With r2SCAN, we obtain for La2IrB10 (space group Pbam, no. 55) an interband ε2 (3 eV) of 9.4 and an interband ε2 (5 eV) of 8.3.